Calculated properties

Task: estimate the RPA@r2SCAN result for K2TaNbO6 (I4mm) (remark: doubtful: it includes the strain energy of another functional's geometry).
Answer: energy of mixing from KNbO3 and KTaO3 in the P4mm structure 0.216 meV/atom